Within r2SCAN with a full core hole, an O atom (of a hydroxyl; neighbours Zn at 2.04 Å (which has 5 O), In at 2.22 Å (6 O); H at 0.972 Å; 0.97 Å from the defect) at interstitial H (charge +1; as a hydroxyl; nearest metals Zn at 2.5 Å, Ga at 2.6 Å, In at 2.6 Å, Zn at 2.9 Å and In at 3.1 Å) in melt-quenched amorphous InGaZnO4 (quench rate 270 K/ps) (broadening width 1 eV, energies corrected to reproduce the experimental peak in ZnO) (remark: not checked against measurements; a learned potential made the glass) is found to have an O K-edge absorption cross section at the 1st of 2 peaks of 1.47 Mb and an O K-edge absorption cross section at the 2nd of 2 peaks of 0.93 Mb.